Calculated properties

[r²SCAN+U] FeLi2O4Sc [Imma]: total magnetic moment per atom = 0.00 μ_B/atom
[r²SCAN] Ga3IrSr [Cmcm], (100) surface: electron work function = 3.56 eV
[r²SCAN] Zr12Si3O28(PO4)F [P1], no spin: ρ = 5.54 g/cm^3, atomization energy per atom = 7.07 eV per atom
[HSE06] Ga2O5Zn2 [R3m]: formation energy = -1.72 eV per atom
[r²SCAN+U] Ba4CaCr4Cu2F28 [C2]: ρ = 4.50 g/cm^3, energy above the convex hull of competing phases = 20 meV per atom
[DD-r²SCANH] Ca4Al2Si2O11 [C2]: DD-r²SCANH E_g(min. direct) − E_g(fundamental) = 0.00 eV
[vdW-DF3-opt2] In2SnTe [I-42d]: volume = 36.9 Å³/atom
[HSE06] CuN4Ti6 [R-3m]: computed VBM–CBM gap = 0.00 eV